First-principles data

* La3Ni4O12 (R-3c, #167): DFT (r2SCAN) ΔH_f -2.0 eV atom⁻¹
* Pd15CuBeBi7 (P1, #1): DFT (r2SCAN) ΔH_f -0.2 eV atom⁻¹
* Y12Co35AuB24 (Cmmm, #65): DFT (r2SCAN) (remark: the magnetic order is undecided) maximum local moment m_max 0.77 Bohr magnetons, spontaneous magnetization 0.02 T, abs(P(E_F)) 5 %
* Ca23YW7AtO48 (P-1, #2): r2SCANh magnetic moment 0.0 μB per atom
* AgZnF4 (P2_1/c, #14): DFT (r2SCAN) theoretical electronic band gap 0.8 eV
* BaY2Te4 (Pnma, #62), v_Te^0 defect: r2SCAN+rVV10 M_tot(with vacancy) − M_tot(pristine) 1.02 Bohr magnetons
* SnGeO4 (Cmmm): B3LYP theoretical electronic band gap 2.9 eV
* ThCu2As2 (P-3m1): r2SCAN+rVV10 ΔH_f -0.7 eV atom⁻¹
* CaMgIrCu3 (R3m, #160): DFT (r2SCAN) theoretical electronic band gap 0.0 eV
* NaBa12Ag6 (Im-3), (100) surface: DFT (r2SCAN) electron work function 2.5 eV
* Zr4Au2C3 (P-3m1, #164): DFT (r2SCAN) magnetic moment 0.0 μB per atom
* CsAg2I3 (P2_1, #4): DFT (r2SCAN) magnetic moment 0.0 μB per atom